Within PBE, Ba$_{2}$SbI (P4/mmm, No. 123) (biaxially strained by +1.6% in the (001) plane) is found to have a cell volume per atom of 46 Å³ per atom.